Crystal, Space group, Case, Theory, Result
B6BrCs3H12S4, No. 186, -, r2SCAN, largest longitudinal piezoelectric stress constant 0.15 C/m²; highest longitudinal piezoelectric charge constant d 8.3 pC/N; highest piezoelectric d constant for shear deformation 9.9 pC/N; magnitude of the piezoelectric charge constant under hydrostatic pressure 1.2 pC/N; largest longitudinal piezoelectric voltage constant 172 mV m/N; maximum thickness-mode electromechanical coupling coefficient k_t² 1.9 %
InAlSb2, R3m, holes, HSE06 + SOC, maximum S²σ/τ at 300 K for abs(S) ≥ 100 μV/K 3.2 ×10¹⁰ W/(m K² s)
F11Hf2Y, No. 72, -, r2SCAN, centroid of the Y-projected phonon DOS 200 cm^-1; centroid of the Hf-projected phonon DOS 183 cm^-1; centroid of the F-projected phonon DOS 303 cm^-1
AlLiP2S6, No. 15, -, r2SCAN, hole effective mass in the Fröhlich model 2.0 m_e; electron Fröhlich mass 1.3 m_e